Calculated properties

crystal, system, method, remark, result
H-covered Si(001)-2×1, "band of the symmetric B-H stretch of BH2 bonded to two Si (one mode per cell) at the reacting site after the step BH3(g) + H* → BH2* + H2(g) (at a surface Si atom), 2.4 nm² cell", r²SCAN+rVV10, the product may have lower forms, avg. bond length (stretching bonds) 1.206 angstrom; Cartesian force constant of the bonded pair projected onto the bond axis 20.1 eV/Å²
amorphous SiO2 with 4.1 OH/nm², "band of the Si-O stretch of OH bonded to Si (mixed with the motion of the slab's own bonds; the higher in wavenumber of 2 such; 2 modes per cell) at the reacting site after the step O-H* + Hf(NEtMe)4 → O-Hf(NEtMe)3* + HNEtMe, in-plane cell area of 1.5 nm²", r²SCAN+rVV10, "one small patch, and a learned potential made the glass; the product may have lower forms", avg. bond length (stretching bonds) 1.608 angstrom; Cartesian force constant of the bonded pair projected onto the bond axis 28.7 eV/Å²; weight of the assigned motion in the band 59 %
β-Si3N4(0001) covered with NH2 (6.0 nm⁻²) and NH (6.0 nm⁻²), "band of the C-H stretch of CH bonded to two C and Hf (8 modes per cell) at the reacting site after the step N-H* + Hf(MeCp)2Me(OMe) → N-Hf(MeCp)2(OMe)* + CH4, in-plane cell area of 1.5 nm²", r²SCAN+rVV10, the product may have lower forms, avg. bond length (stretching bonds) 1.081 angstrom; Cartesian force constant of the bonded pair projected onto the bond axis 33.4 eV/Å²
bare Ru(0001), "band of the C-H stretch of CH3 bonded to Ru and Si (the 3rd highest in wavenumber of 3 such; one mode per cell) at the reacting site before the step Cl* + SiMe3* → SiMe3Cl (earlier: SiMe3Cl dissociates at its bond to Cl), 1.0 nm² cell", r²SCAN+rVV10, -, avg. bond length (stretching bonds) 1.129 angstrom; Cartesian force constant of the bonded pair projected onto the bond axis 20.6 eV/Å²